DFT results

compound  symmetry  system  theory  substitutional energy [eV]
BaCaRu2O8  P-1  N substituting for O (4-fold site), 1 in 24  PBEsol  2.59